Task: estimate the DFT (r2SCAN) result for a single H trapped at an O vacancy in amorphous In–W–O with an In:W cation ratio of 5:1 (12 sites able to capture electrons sampled, E<sub>F</sub> − E<sub>CBM</sub> = 0) (remark: a learned potential made the glass; not checked against measurements; single trapped electrons weren't searched, and may be lower in hybrids).
Answer: share of sites whose stable charge is +1 100 %

Q: What does DFT (r2SCAN) give for an O vacancy holding one H in amorphous In-Ti oxide (In:Ti = 5:1) (11 sampled sites that can trap electrons, Fermi level at the conduction band minimum) (remark: a learned potential made the glass; not checked against measurements; single trapped electrons weren't searched, and may be lower in hybrids)?
A: The share of sites whose stable charge is +1 is 100 %.